Simulation summary

trigonal Se, neutral Se_i, calculated in a cell of 27 atoms by PBE+rVV10L → calculated energy gap between occupied and unoccupied states 0.074 eV
In4PAs2Sb [Amm2], neutral Sb-on-In antisite (next to 2 As and 2 Sb), 32-atom cell by PBEsol+D3 → calculated energy gap between occupied and unoccupied states 0.000 eV
TiSnS3Se [P3m1], neutral Ti_Sn, 24-atom simulation cell, +1.6% equibiaxial strain parallel to (0001) by DFT-HSE06 → calculated energy gap between occupied and unoccupied states 0.168 eV
WMoS2Te2 [P3m1], Ta_W, 1 of 4 replaced by DFT (LDA) → calculated energy gap between occupied and unoccupied states 0.000 eV
WMo3Se2Te6 [P3m1], neutral V_Mo (site 1 of 3), calculated in a cell of 36 atoms by rVV10 → calculated energy gap between occupied and unoccupied states 0.000 eV
InAl4P3As2 [Cm], Ge_P (next to 4 Al), 1 of 9 replaced by PBE0 → calculated energy gap between occupied and unoccupied states 0.000 eV, M_tot per cell 0.999 μ_B, max. atomic spin moment m_s 0.168 μ_B
GaB2P3 [P21], Sn_Ga, 1 of 4 replaced by SCAN → calculated energy gap between occupied and unoccupied states 0.000 eV
zinc-blende InAs [F-43m], Ge_As, x_Ge = 25% by SCAN → calculated energy gap between occupied and unoccupied states 0.000 eV
La2Ti2O7 [Cmc21], neutral F_i, calculated in a cell of 44 atoms by PBE0 → calculated energy gap between occupied and unoccupied states 3.162 eV, M_tot per cell 1 μ_B, max. atomic spin moment m_s 0.556 μ_B
Sb4Se3Te3 [Pm], P_Te (site 1 of 3), 1 of 12 replaced by PBE+D3(BJ) → calculated energy gap between occupied and unoccupied states 0.000 eV
Ga3AsSb2 [I-4m2], neutral V_Ga (next to 4 Sb), calculated in a cell of 30 atoms by DFT-PBEsol → calculated energy gap between occupied and unoccupied states 0.000 eV
Ge5Si3 [R3m], Sb_Si (site 1 of 3), 1 of 12 replaced by DFT-PBEsol → calculated energy gap between occupied and unoccupied states 0.000 eV